{"formula": "In4Sn3O12", "sg": "P-1", "xc": "r²SCAN", "ε(0)": 16.8}
{"formula": "Eu2CN2Cl2", "sg": "C2/m", "xc": "r²SCAN and HSE06", "ε(0)": 7.5}